Calculated properties

Hg<sub>3</sub>Zn<sub>2</sub>Te<sub>5</sub> (11-20) in R3m, No. 160, 9.0 Å film; N12; E<sub>vac</sub> − E<sub>CBM</sub>: 3.82 eV
Al<sub>2</sub>CO (110) in I-42d, No. 122, 9.4 Å film; DFT-r2SCAN; E<sub>vac</sub> − E<sub>CBM</sub>: 3.54 eV
ZnB2C8N8, neutral C-on-N antisite (site 2 of 2) in a sheet, 19-atom cell; DFT-r2SCAN (remark: doubtful); E<sub>vac</sub> − E<sub>CBM</sub>: 8.89 eV
SnSi3 in Pmmn, (100) surface, 10.1 Å film, hydrogen-capped; DFT-r2SCAN; E<sub>vac</sub> − E<sub>CBM</sub>: 3.47 eV